Computed values

compound & symmetry & case & functional & remark & result \\
\hline
bare cubic TaN(100), distorted & - & N atom (in C6H15NSi; bonded to 2 C and Si, and to Ta of the surface) of reacted SiH3(NiPr2) (split into C6H16NSi (on N and Ta) and H (on Ta)), coverage 0.65 per nm² & PBEsol ΔSCF on r2SCAN+rVV10 geometries & not checked against measurements; the thin slab distorts; the surface is metastable, as it has a lower form; the slab is probably too thin, so it may be 0.4 eV off; other products may be lower & core-level N 1s binding-energy shift (relative to N bonded to 2 C and Si in gaseous SiH3(NiPr2), after adding the adsorbate-free surface's work function) -1.14 eV \\
single Ru adatom on the Cu_0.75Ge_0.25 top layer of Cu(100) & - & - & transition-state theory on PBEsol with r2SCAN+rVV10's prefactor & not checked against measurements; a lower route may have been missed; the adatom is metastable, as it's lower once it enters or rearranges the surface; functionals disagree on its spin; the added element's arrangement is assumed & rate per path of hopping in the easiest direction (25 °C) 8.3e-05 s⁻¹; rate per path of hopping in the easiest direction (100 °C) 0.19 s⁻¹; rate per path of hopping in the easiest direction (250 °C) 1200 s⁻¹; rate per path of hopping in the easiest direction (400 °C) 160000 s⁻¹ \\
HfO$_{2}$($\bar{1}$11) (monoclinic, clean surface) & - & C atom (in C2H6N; bonded to 3 H and N; C-N 1.47 Å) of the adsorbed product of the step SiMe3(NMe2) → SiMe3* + NMe2*, areal coverage of 0.76 per square nanometer & PBEsol ΔSCF on r2SCAN+rVV10 geometries & not checked against measurements; the product may have lower forms & core-level C 1s binding-energy shift (relative to C bonded to 3 H and N in gaseous SiMe3(NMe2)) -1.12 eV \\
wurtzite AlN containing 16.7 at.% indium relative to total cations & - & (0001) film, equibiaxial strain -1%, one SQS realization (Al$_{40}$In$_{8}$N$_{48}$), single polarization domain & LDA & not checked against measurements & elastic constant C11 373 GPa; elastic constant C12 151 GPa; elastic constant C13 112 GPa; elastic constant C33 381 GPa; elastic constant C44 96 GPa \\
amorphous In-Ga-Zn-O (In:Ga:Zn = 2:3:1) & - & O atom (neighbours Ga at 1.87 Å (which has 5 O), Ga at 1.87 Å (4 O), In at 2.14 Å (6 O); 2.33 Å from the defect) at interstitial H (charge -1; as H on metal; nearest metals In at 1.8 Å, Ga at 1.8 Å, Zn at 2.8 Å, Ga at 3.0 Å and In at 3.1 Å) & HSE06 ΔSCF on r2SCAN geometries & not checked against measurements; a learned potential made the glass; usually not the lowest form at this charge; without the cell's charged background, about 0.2 eV higher per unit of positive charge & core-level O 1s binding-energy shift (relative to its element's mean in the defect-free film) -0.56 eV \\
CH$_{3}$N* ⟶ CH$_{2}$N* + H* at the Si-terminated (011) facet of PtSi (lattice constants b < a < c) & - & - & harmonic transition-state theory on rev-vdW-DF2 & this method missed its lab check on barriers; the surface itself rearranges & log10 of the forward rate constant in s⁻¹ (200 °C) 8.6; log10 of the forward rate constant in s⁻¹ (300 °C) 9.4; log10 of the forward rate constant in s⁻¹ (400 °C) 9.9 \\
Al$_{3}$Sc & Pm$\bar{3}$m & Ag diffusion via vacancies, Al-site substitutional–vacancy pair, vacancy also on the Al site & RPBE on r2SCAN geometries & not checked against measurements & solute-vacancy binding energy (positive if they attract) -0.07 eV \\
AlN(0001) fully covered by NH$_{2}$ and NH$_{3}$ in a 3:1 ratio, one per top Al site & - & (1-ethyl-1,4-cyclohexadiene)(ethylbenzene)ruthenium adsorbed, 1.00 nm² supercell & transition-state theory on ωB97M-V//r2SCAN+rVV10 & not checked against measurements; crowded by its periodic images; the polar slab has an unscreened field & Arrhenius activation energy of molecular desorption (250 °C) 0.94 eV; log10 of the rate constant of molecular desorption in s⁻¹ (150 °C) 7.0; log10 of the rate constant of molecular desorption in s⁻¹ (250 °C) 9.2; log10 of the rate constant of molecular desorption in s⁻¹ (350 °C) 10.6; log10 of the rate constant of molecular desorption in s⁻¹ (450 °C) 11.6 \\
wurtzite AlN with In on 12.5% of the cation sites and La on 12.5% of the cation sites & - & stress-free, one quasi-random Al36In6La6N48 cell & PBEsol & - & longitudinal sound speed along c at open circuit 8.02 km/s \\
amorphous oxide of In and Ga in the atomic ratio 1:1 & - & O atom (bonded to 2 In and 1 Ga; to 2 In and 2 Ga without the defect; 3.87 Å from the defect) at an O vacancy holding two H (charge +2; as one H on metal and a hydroxyl; the missing O was bonded to 2 In and 1 Ga; nearest metals Ga at 1.9 Å, In at 2.3 Å, In at 2.3 Å, Ga at 3.6 Å and In at 3.7 Å) & HSE06 on r2SCAN geometries & such values missed their lab check; a learned potential made the glass & quadrupole coupling C_Q of ¹⁷O 5.33 MHz \\
Mo(110) with 5.4 Cl/nm² on the terrace & - & etch step *MoCl4 + *Cl → MoCl5(g) (the Mo is an adatom, and takes Cl from the terrace), 1.12 nm² surface cell & r2SCAN+rVV10 & not checked against measurements; the open-shell product is less sure & overall barrier (largest rise from any state to a later one, desorption included) 6.40 eV \\
a-SiO$_{2}$ (4.1 OH/nm²) & - & O atom (in a molecule with no bond to the surface; bonded to C; accepting 2 H bonds from O) of intact adsorbed tBuCOOH, areal coverage of 0.69 per square nanometer & r2SCAN ΔSCF on r2SCAN+rVV10 geometries & not checked against measurements; one small patch, and a learned potential made the glass; the surface is metastable, as it has a lower form & core-level O 1s binding-energy shift (relative to O bonded to C in gaseous tBuCOOH) 0.27 eV; initial-state part of the O 1s shift (relative to O bonded to C in gaseous tBuCOOH) 1.22 eV; final-state (screening) part of the O 1s shift (relative to O bonded to C in gaseous tBuCOOH) -0.95 eV \\
PdCu$_{4}$ & P4$_{2}$/m & r2SCAN-relaxed structure & r2SCAN with spin–orbit coupling + Boltzmann transport with a constant mean free path & not checked against measurements & transverse orbital magnetoresistance Δρ/ρ (averaged over three axes, with field times mean free path at 100 T nm) 7.1 %; transverse orbital magnetoresistance Δρ/ρ (averaged over three axes, with field times mean free path at 1000 T nm) 110 %; longitudinal orbital magnetoresistance Δρ/ρ (averaged over three axes, with field times mean free path at 100 T nm) 3.9 %; longitudinal orbital magnetoresistance Δρ/ρ (averaged over three axes, with field times mean free path at 1000 T nm) 48 % \\
MgCl$_{2}$ (bulk) & R-3m & etch reaction MgCl2(s) + PMe3(g) → MgCl2(PMe3)(g) & HSE06-D3(BJ)//r2SCAN+rVV10 & only r2SCAN+rVV10 has a lab check's verdict & overall reaction energy per atom removed 1.56 eV \\
Σ31 (651)[-111] symmetric tilt grain boundary in bcc W & - & - & r2SCAN & - & shortest W-W distance 2.51 Å \\
gas-phase dissociative ionization e⁻ + SiMe3(OPh) → SiMe3⁺ + OPh + 2 e⁻ & - & - & B2GP-PLYP-D3(BJ)//ωB97X-D3(BJ) & not checked against measurements; spin-contaminated & thermochemical threshold energy at 0 K 10.68 eV \\